[DFT (r2SCAN)] substitutional Sn on the Al site at the Σ3 (111)[1-10] symmetric tilt grain boundary of CsCl-type RhAl, one solute atom per 0.61 nm² (remark: not checked against measurements): ΔE_seg for the lowest-energy segregation site, bulk RhAl substitutional reference (negative = attractive) = -0.78 eV
[DFT (r2SCAN)] Mo substitution for Rh at the coincidence-lattice interface between RhAl(110) and O-terminated α-quartz SiO2(0001), substituting for Rh 0.8 Å from the interface plane, one solute atom per 1.25 nm², matched at 10:6 surface cells, rotated by 0°, SiO2 strained by 0.9% and -1.1% (remark: not checked against measurements; an idealized interface, with no sites tried inside the SiO2; the partner has distorted): impurity segregation energy with respect to a substitutional lattice site in bulk RhAl (negative if bound) = -0.62 eV